DFT results

C17H14ClFN2O (P-1) was studied in r2SCAN+rVV10, where its electrons per atom (filled shells, N 2p) equals 3.3, its band centre from the valence band top (filled shells, N 2p) equals -5.10 eV, its electrons per atom (filled shells, Cl 3p) equals 5.1, its band centre from the valence band top (filled shells, Cl 3p) equals -3.58 eV, its electrons per atom (filled shells, F 2p) equals 5.3 and its band centre from the valence band top (filled shells, F 2p) equals -6.29 eV.

Within r2SCAN+rVV10, Sr$_2$AgSi (No. 160) is found to have a magnetisation of 0.060 T and a spin polarisation at Fermi level of -15 %.